| Crystal | System | Method | Remark | Density of atomic contacts across the interface between film-side Sc and electrode-side Ti [per nm²] | Minimum d(Sc–Ti) across the interface (film Sc, electrode Ti) [Å] | Mean interfacial bond length between film Sc and electrode Ti [Å] | Density of atomic contacts across the interface between film-side Al and electrode-side Ti [per nm²] | Minimum d(Al–Ti) across the interface (film Al, electrode Ti) [Å] | Mean interfacial bond length between film Al and electrode Ti [Å] |
|---|---|---|---|---|---|---|---|---|---|
| wurtzite-type Al₀.₆₇Sc₀.₃₃N(0001) capacitor with Ti-terminated TiN(111) electrodes at zero bias | 8 cation planes thick, ordered alloy with zigzag chains of the rarer cation, rock-salt TiN strained to fit the film, abrupt single-domain model, with 1/3 N removed and 1/3 O added for each outermost cation at its top interface, polarized away from the top interface, at the interface that the polarization points toward | r²SCAN+rVV10 | not checked against measurements; the electrode is strained by up to 5.6% | 25.3 | 2.77 | 3.68 | 21.7 | 3.00 | 3.02 |